Calculated properties

Task: estimate the DFT-LDA result for Ru4NiPd3Si4 in I-42m.
Answer: electronic density of states near the Fermi level (within about 0.4 eV) 0.972 states/eV per atom and maximum local spin moment 0.001 μB